First-principles data

Crystal & Symmetry & Case & Method & Remark & Result \\
\hline
monoclinic HfO2 & - & La at the Hf position paired with the H interstitial, charge 0, C1 symmetry, local vibrational mode: the highest of 2, mainly a stretch of O-H & r2SCAN meta-GGA & - & harmonic frequency shift on replacing the defect's hydrogen with deuterium -956.1 cm-1; harmonic H/D frequency ratio with the defect's H replaced by D 1.375; ¹⁶O → ¹⁸O isotope shift of the harmonic frequency for an O atom 0.98 Å from the defect H atom -11.0 cm-1 \\
diamond (C) & - & substitutional Be impurity paired with a substitutional N impurity, charge 0, spin 1/2, about Cs symmetry, nucleus: Be with 1 N at 1.62 Å and 3 C at 1.64 to 1.77 Å, part of the defect, 1.77 Å from the atom with the most spin & HSE06 hybrid DFT & - & isotropic hyperfine coupling constant for ⁹Be 3.41 MHz; dipolar hyperfine coupling constant T of ⁹Be (A∥ = a_iso + 2T) -3.95 MHz; beryllium-9 nuclear quadrupole coupling constant (NQCC) -1.49 MHz; ηQ 0.87; Voronoi atomic spin population ρ 0.117 electrons; s contribution to the site's PAW-sphere spin magnetisation -0.001 electrons \\
γ-InSe & R3m & Co interstitial & r2SCAN+rVV10 with HSE06 band edges & a lower state may be missing; a charge may not be stable & maximum stable charge state, q_max 2 e \\
reaction TiCpCl3* + SiCl3* → TiCpCl2* + SiCl4* on Si/Ti-terminated C54-TiSi2(131) (axes a < b < c) & - & - & RPBE//rev-vdW-DF2 & only an estimate, as no saddle converged & activation energy relative to the separately adsorbed reactants 0.79 eV \\
cubic Y2O3 & Ia-3 & Zr on Y's site, on the Y site with 6 O neighbours at a mean 2.28 Å, net spin 0 μB at charge +1 and 1 μB at charge 0, in a metastable form at charge +1 & DD-r2SCAN & from an extrapolated curve; such values missed their lab check & ΔE_rel at q = 0, initial geometry q = +1 1.17 eV; Huang–Rhys S of the final charge state 0 after a vertical transition at the geometry of charge state +1 26 \\
amorphous In-Ga-Zn oxide (In:Ga:Zn = 2:1:2) & - & O atom (of a hydroxyl; neighbours Ga at 1.86 Å (which has 4 O), Zn at 2.00 Å (4 O); H at 0.975 Å; 0.97 Å from the defect) at interstitial H (charge +1; as a hydroxyl; nearest metals Ga at 2.4 Å, Zn at 2.4 Å, Ga at 2.9 Å, Zn at 3.0 Å and In at 3.3 Å) & LAK ΔSCF on r2SCAN geometries & a learned potential made the glass; without the cell's charged background, about 0.2 eV higher per unit of positive charge & O 1s chemical shift in binding energy, referenced to the average of all O sites in the defect-free film 2.30 eV \\
InAs & - & Ni at the In position, defect conc. 1E20/cm³, zero charge, 3 unpaired e⁻ & PBEsol (partly with r2SCAN force constants) + T-matrix and Boltzmann transport & the same calculation in r2SCAN missed its lab check; leaves out scattering by the defect's spin or reorientation; the change in the bonds probably reaches beyond the atoms calculated; from a small supercell, whose images affect the defect strongly; the host's gap nearly or wholly closes in this functional; sensitive to a small gap between the defect's levels & mean inverse phonon lifetime at 0.5 THz from defect-induced force-constant changes alone 0.24 ns⁻¹; mean inverse phonon lifetime at 1 THz from defect-induced force-constant changes alone 5.7 ns⁻¹; mean inverse phonon lifetime at 1.5 THz from defect-induced force-constant changes alone 51 ns⁻¹; mean inverse phonon lifetime at 2 THz from defect-induced force-constant changes alone 39 ns⁻¹ \\
HF-induced cleavage of the Si-C bond of SiF3-CF3 in water (cluster model of an as-deposited or plasma-treated low-k film) & - & 3 additional explicit water molecules, 1 M etchant, associative mechanism & ωB97M-V/SMD//B3LYP-D4 & this method missed its lab check & electronic energy of the reactant complex relative to the isolated reactants -14.4 kJ mol⁻¹; adduct-intermediate electronic energy measured from the reactants at infinite separation -109.5 kJ mol⁻¹; electronic energy of the second transition state relative to the separated reactants (Si-O forms, Si-C breaks and H transfer) 15.6 kJ/mol; Eel(product complex) − Eel(separated reactants) -210.8 kJ mol⁻¹ \\
RuTi & Pm-3m & vacancy-mediated Nb diffusion, substituting for Ti, as a complex with a vacant Ti site & RPBE on r2SCAN geometries & not checked against measurements; activation energies built on it missed their lab check & barrier to long-range 3D migration 2.84 eV; energy of the highest solute–vacancy exchange transition state above the lowest-energy solute–vacancy pair 2.84 eV \\
gas-phase abstraction Rh(MeCp)(chd) + NH2 → Rh(cyclo[CH2CHCHCHCHCH])(MeCp) + NH3 & - & chd: 1,3-cyclohexadiene & ωB97X-D3(BJ) & - & C–H interatomic distance for the bond that reacts in the first reactant 1.11 angstrom; BO_Mayer(C–H) of the reacting bond in reactant 1 0.94; Hirshfeld charge of Rh in the first reactant 0.33 e; first-reactant Hirshfeld net charge on the reacting C -0.08 e \\
boron interstitial in the subsurface region of Nb(110) & - & energetically most favourable site 2.15–4.3 Å into the slab, at 1.6 B atoms per square nanometre & rev-vdW-DF2 & - & maximum atomic displacement d_max in the host 0.57 angstrom; host-lattice strain energy 1.27 eV \\
amorphous In-Zn-O with In:Zn = 5:1 & - & In atom (bonded to 5 O; 3.76 Å from the defect) at an O vacancy (charge 0; the missing O was bonded to 3 In; nearest metals In at 1.7 Å, In at 1.8 Å, In at 2.1 Å, In at 3.5 Å and In at 3.8 Å) & r2SCAN meta-GGA & such values missed their lab check, which had only other elements; a learned potential made the glass; it may ionize in a larger cell; the sign means little, as η is near 1 & indium-115 quadrupolar coupling C_Q -77 MHz; asymmetry parameter η of the electric field gradient tensor 0.95 \\
surface reaction CH3OH(ads) → CH3(ads) + OH(ads) on CO-covered Mo(110) (7.1 CO per nm²) & - & A = 1.12 nm² & rev-vdW-DF2 & a lower path, on which other bonds change too, may exist & r(C···O) of the scissile bond in the transition structure 2.15 angstrom; magnitude of the TS imaginary frequency with the slab atoms held fixed 440 cm-1; q_Bader(ads) at the TS -0.26 e; zero-point vibrational energy correction to the forward reaction barrier -0.15 eV \\
magnesium-doped Hf0.5Zr0.5O2 in the polar Pca2_1 phase, Mg on 6.25% of cation sites with compensating V_O on 3.12% of O sites & - & biaxially strained (+2%) (001) film, single Hf15Zr15Mg2O62 SQS, coherent polarization reversal, O-crossing path through Pbcm (cation planes traversed) & HSE06 on r2SCAN+rVV10 geometries & - & calculated bandgap energy (at the transition state) 4.69 eV \\
AlN & - & Be at the Al position paired with S at the N position, charge +1, spin 1/2, about Cs symmetry, nucleus: Be with 2 N at 1.63 Å and 1 S at 2.04 Å, part of the defect, 2.5 Å from the atom with the most spin & PBEsol on HSE06 geometries & - & isotropic hyperfine coupling constant for ⁹Be 0.06 MHz; dipolar hyperfine coupling constant T of ⁹Be (A∥ = a_iso + 2T) -0.47 MHz; beryllium-9 nuclear quadrupole coupling constant (NQCC) -2.02 MHz; Voronoi atomic spin population ρ 0.010 electrons \\
Al2O3 (bulk) & R-3c & etch reaction 1/2 Al2O3(s) + 3 HCl(g) + 2 PEt3(g) → AlCl3(PEt3)2(g) + 1.5 H2O(g) & r2SCAN+rVV10 & - & net reaction energy per atom removed -0.98 eV \\